First-principles data

We ran HSE06-D3//r²SCAN+rVV10 on AlMe2(OiPr) adsorbed on Si(100)-(2×1), with one OH and one H on each dimer, and every OH on the same side of the row (coverage 0.85 per nm², intact) (remark: not checked against measurements; counts from the monomer, though the vapour can be largely dimers) and found that its adsorption energy, negative when adsorption is favourable is -1.74 eV.
We ran harmonic transition-state theory on RPBE//rev-vdW-DF2 on F atom transfer from adsorbed SiF₃ to the Si-terminated TaSi₂(101̄2) surface, leaving SiF₂* and found that its log10(k1/s⁻¹), forward step, T = 200 °C is 9.3, its log10(k1/s⁻¹), forward step, T = 300 °C is 10.1 and its log10(k1/s⁻¹), forward step, T = 400 °C is 10.6.
When an In atom (bonded to 6 O and 1 H; to 6 O without the defect; 2.16 Å from the defect) at interstitial H (charge -1; as H on metal; nearest metals In at 1.9 Å, In at 2.2 Å, In at 2.5 Å, In at 2.6 Å and Zn at 3.2 Å) in amorphous oxide with a metal composition of In:Ga:Zn = 4:1:1 is calculated with HSE06 on r²SCAN geometries (remark: such values missed their lab check, which had only other elements; a learned potential made the glass; usually not the lowest form at this charge; includes a lasting rearrangement of the glass), the ¹¹⁵In C_Q is -168 MHz.
When the gas-phase dissociative electron attachment e⁻ + SOCl2 → SCl2 + O⁻ is calculated with ωB97M-V//ωB97X-D3(BJ) (remark: not checked against measurements), the thermochemical threshold at 0 K is 2.84 eV.
When a titanium substitutional on indium complexed with an indium vacancy defect in c-In₂O₃ (charge -1, spin 1/2, on the In site with 6 O at a mean 2.18 Å and the In site with 6 O at a mean 2.19 Å, about C1 symmetry, nucleus: O with 4 In at 2.17 to 2.25 Å, 2.72 Å from the atom with the most spin) is calculated with HSE06 hybrid DFT (remark: this charge is never the stable one), the smallest-magnitude principal value of the ¹⁷O hyperfine tensor is 3.79 MHz, the oxygen-17 hyperfine interaction tensor eigenvalue with the middle absolute value is 4.00 MHz, the ¹⁷O principal hyperfine coupling constant (largest in magnitude) is -22.4 MHz and the A_iso^core(¹⁷O) is 7.30 MHz.
When Cp-covered Mo(110) (1.75 nm² cell) is calculated with rev-vdW-DF2 (remark: not checked against measurements), the mean formation energy per adsorbate at 0.6 per nm², against CH₄(g) and H₂(g) is 3.43 eV, the mean formation energy per adsorbate at 1.1 per nm², against CH₄(g) and H₂(g) is 3.46 eV, the mean formation energy per adsorbate at 1.7 per nm², against CH₄(g) and H₂(g) is 3.51 eV, the mean formation energy per adsorbate at 2.3 per nm², against CH₄(g) and H₂(g) is 3.56 eV, the mean formation energy per adsorbate at 2.9 per nm², against CH₄(g) and H₂(g) is 3.63 eV and the mean formation energy per adsorbate at 3.4 per nm², against CH₄(g) and H₂(g) is 3.85 eV.
When the mean line of the regular O atoms inside the amorphous SiO2 on the channel's upper face in a stack of HfO₂ on Si(001) with a nitrided SiO₂ interfacial layer is calculated with r²SCAN ΔSCF on HSE06 geometries (remark: one small model of the interface), the depth of the O 1s core level below the Si valence band maximum, calibrated using one measured XPS peak is 532.05 eV.
When Cl/Ag(111) with 10.4 Cl atoms nm⁻² adsorbed on the originally clean surface (0.86 nm² cell) is calculated with rev-vdW-DF2//r²SCAN+rVV10 (remark: a rebuilt layer, which a real surface needn't reach; r2SCAN+rVV10 missed its lab check on level shifts), the vacuum level relative to the Fermi level is 5.77 eV and the work-function difference, modified minus unmodified surface is 1.03 eV.
We ran PBEsol ΔSCF on r²SCAN+rVV10 geometries on an O atom (in a molecule with no bond to the surface; bonded to H and S; donating an H bond to O) of intact adsorbed MeSO3H on amorphous SiO₂ with 4.1 OH groups/nm² (coverage 0.69 per nm²) (remark: its lab check passed, but had no case like this; one small patch, and a learned potential made the glass; the surface is metastable, as it has a lower form) and found that its O 1s BE (vs. E_vac of the adsorbate-free surface, one-point calibration to experiment) is 539.05 eV and its O 1s chemical shift referenced to the substrate's own O 1s line is 0.88 eV.
We ran HSE06 hybrid DFT on CH2 on S's site in free-standing monolayer 2H-MoS2 (remark: not checked against measurements) and found that its formation energy when neutral (from graphite, H2 gas and α-S) is 2.18 eV.
We ran optB88-vdW//r²SCAN+rVV10 on the reaction [C4H9S]* + MoO2Cl2 → Cl* + [C4H9S]MoO2Cl at a full inhibitor layer of butanethiol (bound by BuSH + OH* → C4H9S* + H2O; 4.1 per nm²) on a-MoO₃ with 4.1 OH/nm² (Mo native oxide model) (1.46 nm² cell) (remark: not checked against measurements; one patch of a glass that a learned potential made) and found that its energy of the separated products relative to the separated reactants is 1.61 eV.
We ran HSE06 hybrid DFT on an interstitial O₂ molecule in a-InGaO with In:Ga = 1:2 (at a site beside a void where it rests at charge 0 as a triplet O2 molecule, with O bonded to no metal, and O bonded to no metal) (remark: a learned potential made the glass; not checked against measurements, and a related check on crystals missed; one site in one model) and found that its defect correlation energy U_eff is 0.85 eV.